Computed values

crystal & space group & case & functional & result \\
\hline
Hf5C4N & C2/m & neutral O interstitial, 30-atom cell & r²SCAN & greatest distance moved by any host atom 0.208 Å \\
tetragonal TaMo$_{2}$ & P4/mmm & (110) face, 4.5 Å film & vdW-DF3-opt1 & electron work function 4.66 eV \\